DFT results

Formula & System & Theory & Remark & Result \\
\hline
elementary step SiI3OCH3* → SiI2OCH3* + I* on the Si termination of NbSi2(10-12) at 11.7 nm⁻² O precoverage & surface cell area 1.53 nm² & harmonic transition-state theory on r2SCAN+rVV10//rev-vdW-DF2 & the same calculation in rev-vdW-DF2 missed its lab check on clean surfaces' barriers; the surface itself rearranges; the layer has a lower arrangement that the search missed; the layer rearranges into a higher form than its reference, and a lower one may exist; may include a further rebuilding of the surface & log10 of the rate constant of the forward reaction in s⁻¹ at 200 °C 4.0; log10 of the rate constant of the forward reaction in s⁻¹ at 300 °C 5.5; log10 of the rate constant of the forward reaction in s⁻¹ at 400 °C 6.6 \\
reaction N2H4* → 2 NH2* on Mo(110) precovered with 1.1 PhMe per nm² & surface cell area 1.75 nm² & harmonic transition-state theory on r2SCAN+rVV10//rev-vdW-DF2 & the same calculation in rev-vdW-DF2 missed its lab check on clean surfaces' barriers & log10 of the rate constant of the forward reaction in s⁻¹ at 200 °C 10.3; log10 of the rate constant of the forward reaction in s⁻¹ at 300 °C 10.8; log10 of the rate constant of the forward reaction in s⁻¹ at 400 °C 11.3; log10 of the reverse rate coefficient in s⁻¹ per surface site at 300 °C, for unit coverages of the reacting species -14.9 \\
CHC(CF3)O(ads) → CC(CF3)O(ads) + H(ads) on the Ir(100) surface & - & harmonic transition-state theory on RPBE//rev-vdW-DF2 & - & log10 of the rate constant of the forward reaction in s⁻¹ at 200 °C 5.3; log10 of the rate constant of the forward reaction in s⁻¹ at 300 °C 6.7; log10 of the rate constant of the forward reaction in s⁻¹ at 400 °C 7.7; log10 of the reverse rate coefficient in s⁻¹ per surface site at 300 °C, for unit coverages of the reacting species 6.6 \\
decomposition of surface-bound CH3CH2OH to surface-bound CH2CH2OH and H on Ru(0001) with 5.9 coadsorbed CH3 per nm² & surface cell area 1.02 nm² & harmonic transition-state theory on optB88-vdW//rev-vdW-DF2 & the same calculation in rev-vdW-DF2 missed its lab check on clean surfaces' barriers & log10 of the rate constant of the forward reaction in s⁻¹ at 200 °C 3.9; log10 of the rate constant of the forward reaction in s⁻¹ at 300 °C 5.3; log10 of the rate constant of the forward reaction in s⁻¹ at 400 °C 6.3; log10 of the reverse rate coefficient in s⁻¹ per surface site at 300 °C, for unit coverages of the reacting species 4.7; base-10 logarithm of the reaction probability per incident gas molecule at 300 °C, if not blocked by the layer -5.7 \\
reaction Al(CH3CH(CH2)CH3)(N(CH3)2)* → Al(N(CH3)2)* + CH3CH(CH2)CH3* on Al-terminated D023-ZrAl3(110) & - & harmonic transition-state theory on RPBE//rev-vdW-DF2 & - & log10 of the rate constant of the forward reaction in s⁻¹ at 200 °C 3.8; log10 of the rate constant of the forward reaction in s⁻¹ at 300 °C 5.3; log10 of the rate constant of the forward reaction in s⁻¹ at 400 °C 6.4; log10 of the reverse rate coefficient in s⁻¹ per surface site at 300 °C, for unit coverages of the reacting species 9.1 \\
reaction Rh(cyclo[CCH2CH2CHCHCH2CH2CH])(EtCp)* → Rh(EtCp)* + cyclo[CCH2CH2CHCHCH2CH2CH]* on Rh(100) & - & harmonic transition-state theory on optB88-vdW//rev-vdW-DF2 & the same calculation in rev-vdW-DF2 missed its lab check on barriers; an adsorbate's ring lies on the surface, and has nearly left its metal; a much lower path may exist; DFT didn't follow the whole path; the saddle is mainly another motion than the bond's breaking & log10 of the rate constant of the forward reaction in s⁻¹ at 200 °C -4.6; log10 of the rate constant of the forward reaction in s⁻¹ at 300 °C -1.5; log10 of the rate constant of the forward reaction in s⁻¹ at 400 °C 0.7 \\
surface reaction Si2Cl6* → SiCl2SiCl3* + Cl* on the silicon-terminated (111) face of C54-phase TiSi2 at an initial C6H6 coverage of 1.7 per nm² & surface cell area 1.82 nm² & harmonic transition-state theory on optB88-vdW//rev-vdW-DF2 & the same calculation in rev-vdW-DF2 missed its lab check on clean surfaces' barriers; may be too fast, as any rise to the separated fragments isn't counted & log10 of the rate constant of the forward reaction in s⁻¹ at 200 °C 8.5; log10 of the rate constant of the forward reaction in s⁻¹ at 300 °C 9.1; log10 of the rate constant of the forward reaction in s⁻¹ at 400 °C 9.6; base-10 logarithm of the reaction probability per incident gas molecule at 300 °C, if not blocked by the layer -0.2 \\
reaction CuCl* + H* → Cu* + HCl* on Al-terminated θ-CuAl2(001) precovered with 19.2 H per nm² & surface cell area 1.46 nm² & harmonic transition-state theory on r2SCAN+rVV10//rev-vdW-DF2 & the same calculation in rev-vdW-DF2 missed its lab check on clean surfaces' barriers; the surface itself rearranges; the layer rearranges into a higher form than its reference, and a lower one may exist & log10 of the forward rate constant in s⁻¹ at 200 °C, per site at unit coverages -12.2; log10 of the forward rate constant in s⁻¹ at 300 °C, per site at unit coverages -7.7; log10 of the forward rate constant in s⁻¹ at 400 °C, per site at unit coverages -4.6; log10 of the reverse rate coefficient in s⁻¹ per surface site at 300 °C, for unit coverages of the reacting species 3.4 \\
reaction SiH3Cl* → SiH3* + Cl* on Si-terminated tetragonal MoSi2(112) precovered with 9.7 CO per nm² & surface cell area 1.24 nm² & harmonic transition-state theory on rev-vdW-DF2 & this method missed its lab check on clean surfaces' barriers; the surface itself rearranges; the layer rearranges into a lower form than its reference; an adsorbed state may be short-lived; the layer has a lower arrangement that the search missed; counts from the reactant's rearranged layer; the top may be too high, as its layer is in a higher form than the reactant's; may include a further rebuilding of the surface; only an estimate, as no saddle converged & log10 of the rate constant of the forward reaction in s⁻¹ at 200 °C -8.9; log10 of the rate constant of the forward reaction in s⁻¹ at 300 °C -5.5; log10 of the rate constant of the forward reaction in s⁻¹ at 400 °C -3.0 \\
reaction Al(CH3)* → Al* + CH3* on Al/Cu-terminated η2-CuAl(001) (axes b < c < a) & - & harmonic transition-state theory on RPBE//rev-vdW-DF2 & - & log10 of the rate constant of the forward reaction in s⁻¹ at 200 °C 5.2; log10 of the rate constant of the forward reaction in s⁻¹ at 300 °C 6.3; log10 of the rate constant of the forward reaction in s⁻¹ at 400 °C 7.1; log10 of the reverse rate coefficient in s⁻¹ per surface site at 300 °C, for unit coverages of the reacting species 7.0 \\
Ru(C2H5)F4* + H* → RuF4* + C2H6* step on the (110) surface of RuAl with mixed Al/Ru termination & - & harmonic transition-state theory on RPBE//rev-vdW-DF2 & only an estimate, as no saddle converged & log10 of the forward rate constant in s⁻¹ at 200 °C, per site at unit coverages -6.7; log10 of the forward rate constant in s⁻¹ at 300 °C, per site at unit coverages -3.0; log10 of the forward rate constant in s⁻¹ at 400 °C, per site at unit coverages -0.4; log10 of the reverse rate coefficient in s⁻¹ per surface site at 300 °C, for unit coverages of the reacting species -5.4 \\
reaction CoCp(CO)2* → Co(cyclo[CCHCHCHCH])(CO)2* + H* on Si-terminated CoSi2(111) precovered with 6.1 I per nm² & surface cell area 1.49 nm² & harmonic transition-state theory on rev-vdW-DF2 & this method missed its lab check on clean surfaces' barriers; the layer rearranges into a higher form than its reference, and a lower one may exist; the search may have missed a lower arrangement of the layer; may be too fast, as any rise to the separated fragments isn't counted & log10 of the rate constant of the forward reaction in s⁻¹ at 200 °C -7.2; log10 of the rate constant of the forward reaction in s⁻¹ at 300 °C -3.9; log10 of the rate constant of the forward reaction in s⁻¹ at 400 °C -1.6; base-10 logarithm of the reaction probability per incident gas molecule at 300 °C, if not blocked by the layer -16.7 \\
elementary step SiH3CH3* → SiH2CH3* + H* on NiSi(111) (Ni/Si termination, CO precoverage 8.6 nm⁻²) & surface cell area 1.16 nm² & harmonic transition-state theory on rev-vdW-DF2 & this method missed its lab check on clean surfaces' barriers; the surface itself rearranges & log10 of the rate constant of the forward reaction in s⁻¹ at 200 °C 1.5; log10 of the rate constant of the forward reaction in s⁻¹ at 300 °C 3.2; log10 of the rate constant of the forward reaction in s⁻¹ at 400 °C 4.3; base-10 logarithm of the reaction probability per incident gas molecule at 300 °C, if not blocked by the layer -9.4 \\
loss of one H atom from adsorbed NH3 to the surface, forming NH2* and H*, on Al-terminated NiAl(100) & - & harmonic transition-state theory on rev-vdW-DF2 & this method missed its lab check on barriers & log10 of the rate constant of the forward reaction in s⁻¹ at 200 °C 5.6; log10 of the rate constant of the forward reaction in s⁻¹ at 300 °C 6.8; log10 of the rate constant of the forward reaction in s⁻¹ at 400 °C 7.6; log10 of the reverse rate coefficient in s⁻¹ per surface site at 300 °C, for unit coverages of the reacting species -2.1; log10 of the probability of reaction per surface impingement from the gas at 300 °C 0.0 \\
the reaction Al(iPr-amd)(C2H5)* → Al(C2H5)* + iPr-amd* on Al-terminated Ni2Al3(10-11) & iPr-amd: N,N'-diisopropylacetamidinate & harmonic transition-state theory on r2SCAN+rVV10//rev-vdW-DF2 & the same calculation in rev-vdW-DF2 missed its lab check on barriers & log10 of the rate constant of the forward reaction in s⁻¹ at 200 °C 0.7; log10 of the rate constant of the forward reaction in s⁻¹ at 300 °C 3.2; log10 of the rate constant of the forward reaction in s⁻¹ at 400 °C 4.9; log10 of the reverse rate coefficient in s⁻¹ per surface site at 300 °C, for unit coverages of the reacting species 0.3 \\
the reaction Pt(cyclo[C(CH2)CHCHCHCH])* → Pt* + cyclo[C(CH2)CHCHCHCH]* on Pt(111) & - & harmonic transition-state theory on RPBE//rev-vdW-DF2 & an adsorbate's ring lies on the surface, and has nearly left its metal & log10 of the rate constant of the forward reaction in s⁻¹ at 200 °C 6.7; log10 of the rate constant of the forward reaction in s⁻¹ at 300 °C 7.7; log10 of the rate constant of the forward reaction in s⁻¹ at 400 °C 8.4 \\